{"formula": "wurtzite aluminum nitride", "sg": "P63mc, #186", "case": "zinc replacing aluminum, charge +1, spin 1, about Cs symmetry, nucleus: N with 3 Al at 1.86 to 1.91 Å and 1 Zn at 1.92 Å, 3.27 Å from the atom with the most spin, mean of 2 alike", "xc": "HSE06 hybrid DFT", "principal ¹⁴N hyperfine value (smallest in size) [MHz]": -0.61, "principal ¹⁴N hyperfine value (middle in size) [MHz]": -2.44, "principal ¹⁴N hyperfine value (largest in size) [MHz]": 9.80, "core-polarization part of the isotropic ¹⁴N hyperfine coupling [MHz]": -4.63}